Calculated properties

When Na2ClF in P4/mmm is calculated with r²SCAN (remark: doubtful: it includes the strain energy of another functional's geometry), the energy of mixing ΔE_mix (reference states: NaCl and NaF, both in space group Fm-3m) is 148.3 meV per atom.
We ran PET-OMat-S (machine-learned potential) on Na4Cl3F in Pm-3m, No. 221 (remark: doubtful: the cell and its end members may not have kept one structure) and found that its energy of mixing ΔE_mix (reference states: NaCl and NaF, both in space group Fm-3m) is 76.24 meV per atom.